Crystal & Symmetry & System & Method & Remark & Result \\
\hline
Hg3 Mn3 S4 Te2 & P3m1, #156 & - & MACE-MPA-0 (machine-learned potential) & - & elastic stiffness coefficient c$_{44}$ 11.43 GPa; Hill-averaged Poisson ratio 0.353; longitudinal wave velocity of the polycrystalline aggregate 3.138 km/s; shear sound speed (polycrystalline) 1.494 km/s; θ$_D$ from elastic constants 165.1 K \\
Ca3 Po4 Sr1 & Pm$\bar{3}$m, #221 & +1.5% isotropic strain within the (110) plane & hybrid DFT (HSE06) & - & calculated band gap 2.1 eV \\
Pb1 S4 Zn3 & R3m, #160 & - & DFT (PBEsol) & - & electron effective mass 0.64 m₀ \\
Bi1 Ga1 O6 Te1 & P312, #149 & - & SCAN+rVV10 & - & electron effective mass 0.49 m₀ \\
Ni3AlSi2 & P4/mmm & at 2.5 GPa & hybrid DFT (HSE06) & - & calculated band gap 0.0 eV \\
Cu1 Pd1 Sn6 & R$\bar{3}$, #148 & - & DFT (PBEsol) & - & compression modulus 69 GPa \\
N1 Ni1 Zn1 & P4/mmm, #123 & keeping the MgNiN lattice & DFT (r2SCAN) & - & calculated band gap 0.0 eV \\
Ca1 Ge1 Li1 & P6$_3$/mmc, #194 & - & DFT (PBEsol) & - & calculated band gap 0.0 eV \\
Sc2PbZrO6 & R3 & - & G0W0+BSE & - & optical reflectivity at a wavelength of 589 nm 16.62 %; refractive index n (λ = 589 nm) 2.377 \\
Al1 Ir1 Lu1 & P$\bar{6}$2m, #189 & -3.6% isotropic strain within the (0001) plane & TM & doubtful & ΔE vs. the undeformed cell 16.95 meV per atom \\
MnZnS2 & P3m1 & spins alternating (0001) planes & DFT (PBEsol) & - & net magnetic moment μ 0.0 μB per atom \\
HfSn4Se10 & P-3m1 & +0.5% biaxial strain in the (0001) plane & rev-vdW-DF2 & - & volume per atom 26 Å³/atom \\